DFT results

Compound & Space group & Functional & Result \\
\hline
Sc4ZrCo & C2/m & r2SCAN meta-GGA & 44 component of the elastic stiffness tensor in Voigt notation 46.0 GPa; 55 component of the elastic stiffness tensor in Voigt notation 36.2 GPa; 66 component of the elastic stiffness tensor in Voigt notation 36.6 GPa; 15 component of the elastic stiffness tensor in Voigt notation -7.2 GPa; 25 component of the elastic stiffness tensor in Voigt notation -6.5 GPa; 35 component of the elastic stiffness tensor in Voigt notation 8.1 GPa \\
Ta-W compound TaW & P4/nmm, tetragonal & r2SCAN meta-GGA & 11 component of the elastic stiffness tensor in Voigt notation 417 GPa; 12 component of the elastic stiffness tensor in Voigt notation 187 GPa; 13 component of the elastic stiffness tensor in Voigt notation 179 GPa; 33 component of the elastic stiffness tensor in Voigt notation 374 GPa; 44 component of the elastic stiffness tensor in Voigt notation 96.3 GPa; 66 component of the elastic stiffness tensor in Voigt notation 101 GPa \\